Relaxed structures from a DFT study of the gas-phase abstraction Sb(N(CH3)2)3 + CH3 → Sb(CH3NCH2)(N(CH3)2)2 + CH4

They can include metastable forms and fragments. Learned potentials proposed many of the starting structures.

A free molecule (6 C, 17 H, 3 N and 1 Sb atoms, doublet), relaxed in ωB97X-D3(BJ):
27
pbc="F F F"
Sb -0.927 -0.032 0.896
C 0.301 2.631 0.995
H 0.396 3.682 0.706
H 1.03 2.182 1.671
N -0.385 1.784 0.138
C -1.291 2.421 -0.805
H -2.068 3.025 -0.298
H -0.725 3.092 -1.474
H -1.786 1.657 -1.421
C 1.165 -1.466 2.452
H 0.253 -1.588 3.059
H 1.977 -1.152 3.135
H 1.438 -2.464 2.052
N 0.954 -0.485 1.41
C 2.104 -0.268 0.56
H 1.893 0.525 -0.171
H 2.974 0.057 1.161
H 2.402 -1.183 0.009
C -0.188 -0.671 -1.991
H 0.552 -1.497 -1.989
H -0.675 -0.663 -2.984
H 0.358 0.277 -1.878
N -1.178 -0.807 -0.943
C -1.971 -2.015 -1.049
H -2.693 -2.077 -0.218
H -1.356 -2.938 -1.032
H -2.551 -2.023 -1.991
